DFT results

## Co4HfZrSi4 (C2/m, No. 12), +1.5% uniaxial strain along [001]
PET-OMat-S (machine-learned potential) results
energy relative to the unstrained cell: 1.938 meV/atom
uniaxial stress, positive in tension: 3.140 GPa

## GeSi3O8 (Cmmm, No. 65), +3.38% shear strain between [010] and [001]
DFT-LDA results
energy relative to the unstrained cell: 5.706 meV/atom
shear stress: 6.649 GPa

## MoRu3 (P3m1, No. 156), +3% uniaxial strain along [0001]
r2SCAN meta-GGA results
energy relative to the unstrained cell: 19.39 meV/atom
uniaxial stress, positive in tension: 14.46 GPa
density of states within about 0.4 eV of the Fermi level: 0.902 states/eV per atom

## Fe3Co2Ni7 (P-4m2, No. 115), +2.4% biaxial strain in the (001) plane, other dimensions held
MEAM (force field) results
energy relative to the unstrained cell: 16.11 meV/atom
mean in-plane stress, positive in tension: 8.995 GPa

## CoZnO2 (Cm, No. 8), -1.5% biaxial strain in the (001) plane
rigid-ion Morse (force field) results
energy relative to the unstrained cell: 4.036 meV/atom
mean in-plane stress, positive in tension: -3.699 GPa

## CdHgZn2Te4 (I-4), +1.5% uniaxial strain along [110]
PET-OMat-S (machine-learned potential) results
energy relative to the unstrained cell: 1.143 meV/atom
uniaxial stress, positive in tension: 0.731 GPa

## C (Fmmm, No. 69), +2% uniaxial strain along [100], other dimensions held
rev-vdW-DF2 results
energy relative to the unstrained cell: 11.04 meV/atom
uniaxial stress, positive in tension: 19.99 GPa

## Hf2TiN3 (C2/m, No. 12), -3% uniaxial strain along [001]
PET-OMAD-S (machine-learned potential) results
energy relative to the unstrained cell: 10.73 meV/atom
uniaxial stress, positive in tension: -10.70 GPa

## Sr2TiSnO6 (I4/m, No. 87), -0.75% uniaxial strain along [001]
DFT (PBEsol) results
energy relative to the unstrained cell: 0.615 meV/atom
uniaxial stress, positive in tension: -1.949 GPa

## In2PAs (P-4m2, No. 115), +4.5% uniaxial strain along [001], other dimensions held
GFN1-xTB (tight binding) results
energy relative to the unstrained cell: 12.82 meV/atom
uniaxial stress, positive in tension: 3.279 GPa

## AuAgTe4 (P2/c, No. 13), -4.5% biaxial strain in the (100) plane
DFT (PBEsol) results
remark: doubtful
energy relative to the unstrained cell: 18.57 meV/atom

## AlGaZnO4 (R3m), -1.5% uniaxial strain along [11-20]
DFT (PBE) results
energy relative to the unstrained cell: 1.031 meV/atom
uniaxial stress, positive in tension: -1.974 GPa

## Mo2SSe2Te (P3m1, No. 156), +1.5% biaxial strain in the (0001) plane, other dimensions held
PBE+D3(BJ) results
energy relative to the unstrained cell: 5.741 meV/atom
mean in-plane stress, positive in tension: 3.129 GPa

## rock salt LiBr (Fm-3m, No. 225), +5.4% shear strain between [001] and [110]
r2SCAN meta-GGA results
energy relative to the unstrained cell: 3.984 meV/atom
shear stress: 1.151 GPa

## InGaAlP3 (P3m1, No. 156), +2% biaxial strain in the (0001) plane, other dimensions held
DFT (PBE) results
remark: doubtful: it includes the strain energy of another functional's geometry
energy relative to the unstrained cell: -10.52 meV/atom

## WMoSe4 (Pmmn), -4.5% uniaxial strain along [001], other dimensions held
GFN1-xTB (tight binding) results
energy relative to the unstrained cell: 20.79 meV/atom
uniaxial stress, positive in tension: -8.144 GPa

## Cd4SSeTe2 (Pm, No. 6), +2.4% biaxial strain in the (001) plane, other dimensions held
PET-OMAD-S (machine-learned potential) results
energy relative to the unstrained cell: 10.69 meV/atom
mean in-plane stress, positive in tension: 2.244 GPa

## wurtzite AlN (P63mc), -1.5% biaxial strain in the (0001) plane
DFT (PBE) results
energy relative to the unstrained cell: 7.082 meV/atom
mean in-plane stress, positive in tension: -7.170 GPa

## Nb2TiVO8 (C2/m, No. 12), +4.5% shear strain between [010] and [001]
PET-OMat-S (machine-learned potential) results
energy relative to the unstrained cell: 5.405 meV/atom
shear stress: 3.515 GPa

## Co3Ni2Si10 (C2/m, No. 12), +1.2% biaxial strain in the (001) plane
MACE-MPA-0 (machine-learned potential) results
energy relative to the unstrained cell: 2.716 meV/atom
mean in-plane stress, positive in tension: 2.732 GPa

## Cr3Hf2ZrN6 (Amm2, No. 38), +1.5% shear strain between [010] and [100]
PET-OMat-S (machine-learned potential) results
energy relative to the unstrained cell: 0.813 meV/atom
shear stress: 1.645 GPa

## Hf8N5 (P-4m2, No. 115), +3.6% uniaxial strain along [001], other dimensions held
PET-OMat-S (machine-learned potential) results
energy relative to the unstrained cell: 16.15 meV/atom
uniaxial stress, positive in tension: 9.680 GPa

## HfZr2S6 (P-3m1, No. 164), -3% biaxial strain in the (0001) plane
PET-OMat-S+D3(BJ) (machine-learned potential) results
energy relative to the unstrained cell: 22.82 meV/atom
mean in-plane stress, positive in tension: -4.547 GPa

## AgCuTa2O6 (R32, No. 155), +0.5% uniaxial strain along [0001]
optB86b-vdW results
remark: doubtful: it includes the strain energy of another functional's geometry
energy relative to the unstrained cell: 0.093 meV/atom

## Sc7AlN8 (C2/m, No. 12), +2.4% uniaxial strain along [100]
DFT (PBEsol) results
energy relative to the unstrained cell: 6.163 meV/atom
uniaxial stress, positive in tension: 7.476 GPa

## spinel MnRh2O4, +2.25% shear strain between [001] and [110]
MACE-MPA-0 (machine-learned potential) results
energy relative to the unstrained cell: 0.938 meV/atom
shear stress: 1.122 GPa

## Rb2PbO3 (Cmc21, No. 36), -3% biaxial strain in the (001) plane, other dimensions held
DFT (PBE) results
remark: doubtful
energy relative to the unstrained cell: 11.50 meV/atom

## Ga5AlP3As3 (Cm), +2% uniaxial strain along [100]
GFN1-xTB (tight binding) results
energy relative to the unstrained cell: 1.937 meV/atom
uniaxial stress, positive in tension: 1.371 GPa

## MgZnTe2 (P3m1), +1.6% biaxial strain in the (0001) plane
PBE+D3(BJ) results
energy relative to the unstrained cell: 3.199 meV/atom
mean in-plane stress, positive in tension: 1.258 GPa

## zinc blende GaSb, +3% biaxial strain in the (001) plane
DFT (PBEsol) results
energy relative to the unstrained cell: 11.80 meV/atom
mean in-plane stress, positive in tension: 2.231 GPa

## BiVC2 (P63mc, No. 186), -2.4% biaxial strain in the (0001) plane
PBE+D3(BJ) results
energy relative to the unstrained cell: 18.12 meV/atom
mean in-plane stress, positive in tension: -7.454 GPa

## Cd3ZnSSe3 (Pm, No. 6), +1.6% biaxial strain in the (001) plane
DFT (PBE) results
energy relative to the unstrained cell: 2.905 meV/atom
mean in-plane stress, positive in tension: 1.193 GPa